monoclinic SrMoO3 (C2/m) | HISS | density of states within about 0.4 eV of the Fermi level: 0.292 states/eV per atom
hexagonal ScZrSnC (P63mc) | MACE-MPA-0 (machine-learned potential) (remark: without LO-TO splitting) | highest zone-center phonon frequency: 443 cm⁻¹
rhombohedral Hg3Mg3ZnSe7 (R3) | SOGGA | mean electron effective mass: 0.08 electron masses
rhombohedral Ag2TiCl6 (R-3) | PET-MAD-S 1.6 (machine-learned potential) | formation energy: -1.3 eV per atom
15R-SiC (R3m), -1.6% uniaxial strain along [11-20] | SevenNet-l3i5 (machine-learned potential) | lowest optical phonon at the zone centre (negative if imaginary): 140.6 cm⁻¹
rhombohedral In2NSb (R3m) | LDA (remark: doubtful: it includes the strain energy of another functional's geometry) | formation energy: 0.1 eV per atom
tetragonal Cs2MgPbTe4 (I-42m) | PBEsol | volume: 38 Å³ per atom
rhombohedral RbIrS2 (R-3m), on the lattice of KIrS2 | HSE06 | computed band gap: 2.3 eV
cubic CaGaH5 (F-43m) | PBEsol+D3 (remark: without LO-TO splitting) | highest zone-center phonon frequency: 1850 cm⁻¹
Cr3MoRu2 (R-3m) | PBEsol | volume: 13 Å³ per atom
orthorhombic ordered Sn0.25Ge0.125Si0.625 (Cmm2) | LDA | formation energy: 0.1 eV per atom
trigonal HgAlSI (P3m1) | RPA@r2SCAN | formation energy: -0.8 eV per atom
WO3 (Pbcn) | HSE06 | computed smallest direct gap: 2.802 eV [measured: WO3 (P21/c): smallest direct gap 3.5 eV (direct optical gap, photoelectrochemical)]
hexagonal YRh3Al2 (P6/mmm) | BEEF-vdW | density of states within about 0.2 eV of the Fermi level: 0.561 states/eV per atom
hexagonal ordered Ba1.5Sr1.5BPO3 (P-6m2) | PBEsol | mean electron effective mass: 0.94 electron masses
monoclinic GeSbTe3 (P21/m), at 0.5 GPa | r2SCAN+rVV10 (remark: doubtful) | density of states within about 0.2 eV of the Fermi level: 0.526 states/eV per atom
tetragonal Ba2Sb (I4/mmm), -1.5% uniaxial strain along [110] | r2SCAN | volume: 43 Å³ per atom
rhombohedral ordered SrGa0.5Al0.5 (R3m) | HSE06+D3(BJ) | computed band gap: 0.0 eV
monoclinic CuNiAuIn2 (Cm) | r2SCAN | volume: 17 Å³ per atom
Li2AlF5 (P4/mmm) | HSE06 | density: 2.271 g/cm³ | mean distance to the nearest neighbour: 1.972 Å | lattice constant a: 5.319 Å | lattice constant c: 3.511 Å | mean distance from the Li site to its 10 nearest neighbours: 2.592 Å
BaMnPF (P4/nmm) | PBEsol | lowest optical phonon at the zone centre (negative if imaginary): 83.01 cm⁻¹
monoclinic ordered Sn0.5Si0.375Ge0.125 (Cm) | PET-MAD-S 1.6 (machine-learned potential) | bulk modulus: 56 GPa
rhombohedral ordered MgS0.5Se0.5 (R-3m) | PBEsol (remark: doubtful: two programs disagree under PBEsol) | lattice thermal conductivity across the c axis at 300 K: 5.402 W/(m K)
tetragonal RbKCaH4 (I4mm) | PBEsol+D3(BJ) | hole mass (harmonic mean over directions): 1.867 m_e | shear modulus (Hill average): 14.92 GPa | Young's modulus (Hill average): 36.49 GPa | elastic constant C11: 50.44 GPa | elastic constant C12: 7.27 GPa